Q: What does DFT-r2SCAN give for CaPd2GeSi (P4/nmm, No. 129)?
A: The volume is 18.1 Å³ per atom.

Task: estimate the r²SCAN+rVV10 result for C18H24Br4I2S8 (C2/m, No. 12).
Answer: field gradient Vzz (I) 156 ×10²¹ V/m², field gradient's asymmetry (I) 0.03, quadrupole coupling size (I) 2592 MHz, highest NQR line (I) 777 MHz, field gradient Vzz (Br) 45.0 ×10²¹ V/m² and field gradient's asymmetry (Br) 0.09

Task: estimate the r²SCAN+rVV10 result for CsBaScBr6 (P-31c).
Answer: field gradient Vzz (Br) 11.4 ×10²¹ V/m², field gradient's asymmetry (Br) 0.37, quadrupole coupling size (Br) 85.0 MHz and highest NQR line (Br) 43.5 MHz

Task: estimate the DFT-r2SCAN result for Ir-193 Mossbauer data on YTiIrO6 (C2/c, No. 15).
Answer: isomer shift against Ir metal (Ir) -0.11 mm/s

Q: What does r²SCAN+rVV10 give for C12H14CoF2N2O8 (C2/m, No. 12)?
A: The elastic constant (C44) is 3.4 GPa, the elastic constant (C55) is 31.0 GPa, the elastic constant (C66) is 2.4 GPa, the elastic constant (C15) is 6.8 GPa, the elastic constant (C25) is -0.3 GPa and the elastic constant (C35) is 10.2 GPa.

Q: What does r²SCAN+U give for Na4NpO2(CO3)3 (Cc, No. 9)?
A: The electrons per atom (filled shells, Np 6d) is 1.7, the band centre from the valence band top (filled shells, Np 6d) is -3.79 eV, the electrons per atom (filled shells, Np 5f) is 3.6, the band centre from the valence band top (filled shells, Np 5f) is -1.53 eV, the electrons per atom (filled shells, C 2p) is 1.4 and the band centre from the valence band top (filled shells, C 2p) is -5.50 eV.

Task: estimate the DFT-r2SCAN result for Zr10In3Bi3 (P-62m).
Answer: mean Bader basin volume (Zr) 19.2 Å³, mean Bader basin volume (In) 28.8 Å³ and mean Bader basin volume (Bi) 31.6 Å³

Task: estimate the DFT-r2SCAN result for YScMgAg (P4mm, No. 99).
Answer: width of hyperbolic range 0.00 eV and mean interband ε2 from 800 to 2500 nm 30

Q: What does DFT-r2SCAN give for Ba4Cu3Ga (Pmm2)?
A: The resistivity times mean free path along worst axis is 43.2 ×10⁻¹⁶ Ω m².

Task: estimate the r²SCAN+rVV10 result for C22H32CdN12O10 (P-1, No. 2).
Answer: electrons per atom (filled shells, N 2p) 3.3, band centre from the valence band top (filled shells, N 2p) -4.39 eV, electrons per atom (filled shells, H 1s) 0.6 and band centre from the valence band top (filled shells, H 1s) -5.94 eV

Q: What does DFT-r2SCAN give for Y3Mg3Rh2Ir (P-62m, No. 189)?
A: The states at Fermi level with spin-orbit coupling is 0.51 per eV per atom and the cohesive energy with spin-orbit coupling is 4.47 eV/atom.

Task: estimate the r²SCAN+U+rVV10 result for HgCoBr4 (P-42c).
Answer: other spins edge below the valence band top 0.07 eV and other spins edge above the conduction band bottom 0.10 eV

Q: What does DFT-r2SCAN give for CsAlBP2O8(OH) (P21/c, No. 14)?
A: The electrons per atom (filled shells, B 2p) is 1.1, the band centre from the valence band top (filled shells, B 2p) is -6.71 eV, the electrons per atom (filled shells, P 3p) is 1.1, the band centre from the valence band top (filled shells, P 3p) is -5.42 eV, the electrons per atom (filled shells, O 2p) is 5.0 and the band centre from the valence band top (filled shells, O 2p) is -3.11 eV.

Task: estimate the DFT-r2SCAN result for Na3In3TcO8 (R-3m, No. 166).
Answer: electron density of states mass 0.52 m_e, effective density of conduction states at 300 K 9.3e+18 per cm³, distance to the next conduction band of its spin 0.44 eV, hole mass 7.0 m_e, hole density of states mass 9.8 m_e and effective density of valence states at 300 K 7.7e+20 per cm³

Task: estimate the r²SCAN+rVV10 result for AgMgI3 (P-31m, No. 162).
Answer: electrons per atom (filled shells, Ag 4d) 9.9, band centre from the valence band top (filled shells, Ag 4d) -2.82 eV, electrons per atom (filled shells, I 5p) 5.6 and band centre from the valence band top (filled shells, I 5p) -1.79 eV

Task: estimate the DFT-r2SCAN result for MgAgAu4Zn2 (R-3m, No. 166).
Answer: permittivity at 633 nm (ε1) -15 and permittivity at 633 nm (ε2) 10

Task: estimate the DFT-HSE06 result for SrBiRhO6 (P-31c).
Answer: electron mass in the lightest direction 1.5 m_e, electron density of states mass 4.7 m_e, effective density of conduction states at 300 K 2.6e+20 per cm³, hole mass 3.4 m_e, hole mass in the lightest direction 2.3 m_e and hole density of states mass 6.8 m_e

Q: What does DFT-r2SCAN give for ScRhIn2 (I4/mmm)?
A: The permittivity at 633 nm (ε1) is -8.9 and the permittivity at 633 nm (ε2) is 26.

Q: What does DFT-r2SCAN give for Ca2AgGa (Amm2, No. 38)?
A: The mean Bader basin volume (Ca) is 16.3 Å³, the mean Bader basin volume (Ag) is 36.7 Å³ and the mean Bader basin volume (Ga) is 36.3 Å³.

Q: What does r²SCAN+rVV10 give for Fe2TaS3 (P21/m, No. 11)?
A: The states at Fermi level with spin-orbit coupling is 0.23 per eV per atom and the cohesive energy with spin-orbit coupling is 5.14 eV/atom.

Task: estimate the DFT-r2SCAN result for Nb3Zn3N (Fd-3m).
Answer: interband ε2 (3 eV) 17 and interband ε2 (5 eV) 9.4

Q: What does r²SCAN+rVV10 give for Hg2NbBr5 (I4mm, No. 107)?
A: The states at Fermi level with spin-orbit coupling is 0.22 per eV per atom.

Q: What does DFT-r2SCAN give for Sr6Ag2Au (P21/c, No. 14)?
A: The nearest neighbours (Sr–Au) is 3.05 Å and the nearest neighbours (Sr–Ag) is 3.27 Å.

Q: What does DFT-r2SCAN give for Sr2Pd6SiSb (C2/m, No. 12)?
A: The theoretical band gap is 0.00 eV.

Task: estimate the DFT-r2SCAN result for Cs4Rb2Zn2O5 (Cm).
Answer: distance to the next valence band 0.01 eV

Q: What does r²SCAN+rVV10 give for Ba2U(SH)S4 (Cmc21, No. 36)?
A: The mean electron effective mass is 12.00 electron masses.

Task: estimate the r²SCAN + spin-orbit coupling result for ZnCoO3 (P-1, No. 2).
Answer: magnetic anisotropy constant 0.52 MJ/m³ and magnetic anisotropy energy 0.15 meV per magnetic atom

Q: What does DFT-r2SCAN give for SrHClF2 (P21/m)?
A: The volume is 15.0 Å³ per atom.

Task: estimate the r²SCAN+rVV10 shifted to the HSE06 gap result for Rb2MoS3 (P-1, No. 2).
Answer: refractive index at 589 nm (at 9° from a) 1.94, refractive index at 589 nm (at 39° from b) 2.13 and refractive index at 589 nm (at 33° from c) 2.97

Task: estimate the DFT-r2SCAN result for SrYS2 (R-3m, No. 166).
Answer: formation energy -2.33 eV per atom

Q: What does DFT-r2SCAN give for NbNiB2 (Pnma, No. 62)?
A: The interband ε2 (3 eV) is 14 and the interband ε2 (5 eV) is 11.

Task: estimate the r²SCAN+U result for ZnCoF6 (P-31c, No. 163).
Answer: nearest neighbours (Co–F) 1.79 Å and nearest neighbours (Zn–F) 2.02 Å